Computed values

When VBa2S3F2 in #62 is calculated with r²SCAN, the one-dimensional rms displacement of Ba atoms at 298 K is 0.098 Å, the one-dimensional rms displacement of V atoms at 298 K is 0.101 Å, the one-dimensional rms displacement of S atoms at 298 K is 0.117 Å and the one-dimensional rms displacement of F atoms at 298 K is 0.115 Å. When Na2Se2O7 in #2 is calculated with r²SCAN, the static relative permittivity is 6.0. We ran r²SCAN on Ga2ZnSe3S in #1 (remark: signs depend on the cell's orientation) and found that its electro-optical coefficient r11 is 0.12 pm/V, its electro-optical coefficient r12 is -0.10 pm/V, its electro-optical coefficient r61 is -0.10 pm/V, its electro-optical coefficient r33 is 0.07 pm/V, its electro-optical coefficient r21 is -0.02 pm/V and its electro-optical coefficient r62 is 0.00 pm/V. We ran r²SCAN on Ca3BO3As in #194 (T = 600 K) and found that its median heat-carrier MFP is 7.6 nm, its median velocity of the phonons responsible for heat conduction is 3.1 km s⁻¹ and its median heat-carrier lifetime is 2.4 ps. We ran r²SCAN on matlockite-type SrClF in P4/nmm and found that its root-mean-square displacement of strontium along the c axis at 298 K is 0.098 Å, its u_rms,⊥c(Sr, 298 K) is 0.089 Å, its root-mean-square displacement of chlorine along the c axis at 298 K is 0.108 Å, its u_rms,⊥c(Cl, 298 K) is 0.112 Å, its root-mean-square displacement of fluorine along the c axis at 298 K is 0.106 Å and its u_rms,⊥c(F, 298 K) is 0.100 Å. We ran r²SCAN on Al6C3N2 in R-3m (remark: may be too low, without LO-TO splitting) and found that its phonon cutoff frequency is 906 cm-1. When perovskite SrHfS3 in Pnma (at 300 K) is calculated with r²SCAN, the phonon frequency below which 50% of the heat is carried for a grain size of 100 nm is 53 cm-1 and the phonon frequency below which 90% of the heat is carried for a grain size of 100 nm is 133 cm-1. We ran r²SCAN on Ni4B3 in C2/c (at 600 K) and found that its median heat-carrier MFP is 8.9 nm, its median velocity of the phonons responsible for heat conduction is 3.2 km s⁻¹ and its median heat-carrier lifetime is 2.6 ps. We ran r2SCAN+U and HSE06 on KFeMo2O8 (potassium iron molybdenum oxide) in #164 and found that its static relative permittivity is 8.9. We ran r²SCAN on Sr2RhO4 in I41/acd (at 600 K) and found that its phononic part of the thermal conductivity is 1.8 W/m·K, its lattice thermal conductivity without isotope scattering is 1.8 W/m·K, its lattice thermal conductivity at a crystallite size of 100 nm is 1.6 W/m·K, its thermal diffusivity of the lattice is 0.61 mm²/s, its C_V/V is 2.88 MJ/(m³ K) and its heat-capacity-weighted mean anharmonic linewidth relative to frequency (%) is 7.2. We ran r2SCAN and r2SCAN+rVV10 on C6H4Cu2N2S2 in #40 and found that its frequency of the highest polar LO mode is 3214 cm-1. We ran r2SCAN+U and HSE06 on Ga2V2O7 (gallium vanadium oxide) in #15 and found that its static relative permittivity is 16.4.